DFT results

When W on Ga's site near the interface of amorphous HfO2 on amorphous InGa3Zn2O8 (5.8 Å into the amorphous InGa3Zn2O8 from interface 1) is calculated with TASK (remark: one site in one model; shallow levels aren't counted; includes a wider rearrangement of the stack), the stable charge with the Fermi level at the VBM of amorphous InGa3Zn2O8 is 3 e and the stable charge with the Fermi level at the CBM of amorphous InGa3Zn2O8 is 2 e.
We ran HSE06 on Mg on Ga's site near the interface of amorphous Al2O3 on amorphous InGa3Zn2O8 (2.3 Å into the amorphous InGa3Zn2O8 from interface 1) (remark: one site in one model; shallow levels aren't counted) and found that its stable charge with the Fermi level at the VBM of amorphous InGa3Zn2O8 is 0.00 e and its stable charge with the Fermi level at the CBM of amorphous InGa3Zn2O8 is -1 e.